First-principles data

[r2SCAN meta-GGA] zinc-blende InAs [F-43m], neutral As-site vacancy, cell size N_atoms = 32 (remark: doubtful): total magnetic moment per cell = 0.323 μB, highest spin magnetic moment among all atomic sites = 0.022 μB
[DFT (PBEsol)] polar orthorhombic ZrO2, Ag substituting for Zr, 1 out of 8: total magnetic moment per cell = 1 μB, highest spin magnetic moment among all atomic sites = 0.328 μB
[r²SCAN+rVV10] sphalerite-type CdTe, Hf substituting for Cd, 1 out of 16 (remark: doubtful: the moment doesn't fit the electron count, so bands are partly filled on this k-mesh): total magnetic moment per cell = 1.75 μB, highest spin magnetic moment among all atomic sites = 0.902 μB
[MGGAC] Ga5Al3P8 [Cm], Ge substituting for P (site 4 of 8), 1 in 16 (remark: doubtful: the moment doesn't fit the electron count, so bands are partly filled on this k-mesh): total magnetic moment per cell = 0.795 μB, highest spin magnetic moment among all atomic sites = 0.191 μB
[r2SCAN meta-GGA] CaTiP2O8 [C2/m], Ge substituting for P, 1 in 6: total magnetic moment per cell = 1 μB, highest spin magnetic moment among all atomic sites = 0.663 μB
[r2SCAN meta-GGA] InCu7 [Fm-3m], Fe substituting for Cu (next to 10 Cu and 2 In), 1 out of 28 (remark: doubtful): total magnetic moment per cell = 2.871 μB
[HLE16] Rb2FeF5 [P4/mmm], neutral F vacancy (2-fold site), 32-atom cell (remark: not the ground state): total magnetic moment per cell = 19 μB, highest spin magnetic moment among all atomic sites = 4.079 μB
[r²SCAN+rVV10] La2Ni2O5 [C2/c], N substituting for O (4-fold site), 1 in 20: total magnetic moment per cell = 7 μB, highest spin magnetic moment among all atomic sites = 1.548 μB
[r2SCAN meta-GGA] Y2BaO4 [Cmcm], neutral O-site vacancy (next to 3 Y), cell size N_atoms = 28: total magnetic moment per cell = 0.000 μB, highest spin magnetic moment among all atomic sites = 0.000 μB
[r2SCAN meta-GGA] CrVO4-type InPO4 [Cmcm], Ge substituting for In, 1 in 6: total magnetic moment per cell = 1 μB, highest spin magnetic moment among all atomic sites = 0.288 μB
[r²SCAN+rVV10] ZrHf3S2Se6 [P3m1], Br substituting for S (site 1 of 2), 1 out of 8 (remark: doubtful: the moment doesn't fit the electron count, so bands are partly filled on this k-mesh): total magnetic moment per cell = 0.523 μB, highest spin magnetic moment among all atomic sites = 0.087 μB
[r2SCAN meta-GGA] SrN6 [Fddd], Si substituting for N (3-fold site), 1 in 36: total magnetic moment per cell = 1 μB, highest spin magnetic moment among all atomic sites = 0.214 μB
[AM05] KHClI [Pm], Ba substituting for K, 1 out of 8 (remark: doubtful: the moment doesn't fit the electron count, so bands are partly filled on this k-mesh): total magnetic moment per cell = 0.750 μB, highest spin magnetic moment among all atomic sites = 0.412 μB
[r2SCAN meta-GGA] Al4In2As5Sb [P3m1], Ge substituting for Al (site 2 of 4), 1 out of 16 (remark: doubtful: the moment doesn't fit the electron count, so bands are partly filled on this k-mesh): total magnetic moment per cell = 0.556 μB, highest spin magnetic moment among all atomic sites = 0.098 μB
[rSCAN] AlB3N4 [P-43m], neutral native N interstitial, cell size N_atoms = 32: total magnetic moment per cell = 1 μB, highest spin magnetic moment among all atomic sites = 0.360 μB
[DFT (PBEsol)] VMgO3 [Cmcm], Mn substituting for vanadium, 1 out of 8: total magnetic moment per cell = 10 μB, highest spin magnetic moment among all atomic sites = 2.958 μB